DFT results

When tetragonal Ag8Al (001) (I4/mmm) (film thickness 4.1 Å) is calculated with hybrid DFT (HSE06) (remark: doubtful: it includes the strain energy of another functional's geometry), the E_surf is 0.9 J/m2.
We ran DFT (PBEsol) on tetragonal Zr2MoAu (110) (P4/mmm) (film thickness 9.6 Å) and found that its E_surf is 1.9 J/m2.